First-principles data

formula; symmetry; system; method; remark; result
TaTi₃C₂Si₂; Pmm2, No. 25; at a pressure of 3 GPa; r²SCAN; doubtful: the average over energy may be far from the value at the Fermi level itself, and can even change the other way; average DOS within approximately ±0.2 eV of the Fermi level 0.498 states/eV per atom
CrPS3; C2/m; on the lattice of CrPSe3; HSE; -; net magnetic moment μ 0.58 μB/atom
ZnSnSe; P3m1, No. 156; -; r²SCAN; -; formation energy from the elements -0.18 eV atom⁻¹
Sr2ZrNi3Sb4; P-4m2; -; r²SCAN; -; bulk modulus B 79 GPa
BaZnGeS4; P21/m; -; GGA-PBEsol; doubtful; hole conductivity effective mass (directional harmonic mean) 0.916 m₀
Sc₄FePt; P4/mmm, No. 123; -; BEEF-vdW; -; atomic volume 19.8 Å³ per atom
ordered Mg₀.₅Hg₀.₅Te; Amm2, No. 38; -; GGA-PBEsol; -; formation energy from the elements -0.48 eV atom⁻¹
Ta₇In; Cmmm, No. 65; -; PET-OMat-S (machine-learned potential); -; bulk modulus B 164 GPa
H₂ZnF₄; C2/m, No. 12; -; PBEsol+D3; doubtful: it includes the strain energy of another functional's geometry; formation energy from the elements -1.86 eV atom⁻¹
CsHSb2MoO9; P21/c; on the lattice of CsHP2MoO9; DD-r²SCANH+SOC; -; computed energy gap 4.88 eV
MoPd₈; I4/mmm, No. 139; (001) in-plane biaxial strain of +0.75%; HSE; doubtful: the average over energy may be far from the value at the Fermi level itself, and can even change the other way; average DOS within approximately ±0.2 eV of the Fermi level 0.488 states/eV per atom
PAt₃; R-3, No. 148; (0001) in-plane biaxial strain of +0.75%; rev-vdW-DF2; doubtful; CBM effective mass 0.25 m₀
Pt₂NiAgAl₆; P3m1, No. 156; -; HSE; -; atomic volume 15.7 Å³ per atom
FeNi₂S₄; C2/m, No. 12; using the FeV₂S₄ cell parameters; GGA-PBEsol; -; bulk modulus B 100 GPa
CsGaSe2; Immm; at 8 GPa; TPSSh; -; computed energy gap 2.55 eV
TlCdCrI₆; P312, No. 149; -; sX-LDA; -; largest local spin magnetic moment μ_spin 3.661 Bohr magnetons
YNiS₃; Pnma, No. 62; (001) in-plane biaxial strain of -1%; SOGGA; -; computed energy gap 0.00 eV
Ca2MgSe3; Immm; -; WC; doubtful; CBM effective mass 0.40 m₀
FeTi₂Si₂; C2/m, No. 12; (001) in-plane biaxial strain of -3%; r²SCAN; -; "maximum distance from Fe to its first-shell neighbors 2.306 Å; lattice strain Δd/d0 of the (001) planes 1.738 %"
TaOF2; P4/mmm; -; MS0; -; "average DOS within approximately ±0.2 eV of the Fermi level 0.430 states/eV per atom; ⟨vF⟩ 4.661 10⁵ m/s"
Sr4Zr3O10; I4/mmm; +3% uniaxial strain along [100]; SCAN; -; hole conductivity effective mass (directional harmonic mean) 1.542 m₀
BaMg2Ge2; I4/mmm; -; r²SCAN; -; average DOS within approximately ±0.2 eV of the Fermi level 0.239 states/eV per atom
KBiSSe; Cm, No. 8; -; r²SCANh; doubtful: it includes the strain energy of another functional's geometry; energy relative to the R3m ordering with 33% unlike pairs 3.129 meV per atom
C₁₄H₂₄Si₂; C2/m, No. 12; -; r²SCAN; doubtful; CBM effective mass 2.49 m₀
TiCo₅; Cm, No. 8; (010) in-plane biaxial strain of +1.5%; GGA-PBEsol; -; atomic volume 11.1 Å³ per atom
Sc₂Ge₂O₅; P-3m1, No. 164; -; evGW@r²SCAN; -; "energy at which optical absorption first reaches 10 per micrometre 1.828 eV; reflectance R at λ = 589 nm 22.52 %; refractive index at a wavelength of 589 nm 2.671; extinction coefficient k at 589 nm 0.560; refractive index at a wavelength of 193 nm 2.540; extinction coefficient k at 193 nm 1.789"
CsBaP; F-43m, No. 216; -; LDA; -; formation energy from the elements -0.62 eV atom⁻¹
V₂PtNi₃; P4/mmm, No. 123; -; HSE; -; formation energy from the elements -0.06 eV atom⁻¹
BaGe7P12; R-3; -1% biaxial strain in the (0001) plane; TASK; -; computed direct band gap 1.727 eV
Sr3MnFeO7; Cmmm; -; HSE12s; -; "average DOS within approximately ±0.4 eV of the Fermi level 0.082 states/eV per atom; spin polarization near the Fermi level 96.13 %; largest local spin magnetic moment μ_spin 3.837 Bohr magnetons"
ordered Mg₀.₈Zn₀.₂Te; R3m, No. 160; -; GGA-PBEsol; -; bulk modulus B 39 GPa
ScNbF8; Amm2; -; GW (G0W0 from PBEsol); -; "energy at which optical absorption first reaches 10 per micrometre 8.959 eV; reflectance R at λ = 589 nm 4.827 %; refractive index at a wavelength of 589 nm 1.563; extinction coefficient k at 589 nm 0.000; refractive index at a wavelength of 193 nm 1.683; extinction coefficient k at 193 nm 0.000"